First-principles data

At the DFT-PBEsol level, Pb2ZrTiO6 (space group Pmm2) shows a length of lattice vector a of 4.012 Å, a unit-cell parameter b of 7.940 Å, a c lattice constant of 4.264 Å, a D_calc of 7.939 g/cm³, an average nearest-neighbor distance ⟨d_NN⟩ of 2.036 Å and a min. Zr–1NN distance of 1.969 Å. According to DFT-PBEsol, Co3IrSi4 (space group R3) (remark: without LO-TO splitting) has a highest-frequency Γ mode without LO–TO splitting of 433 1/cm.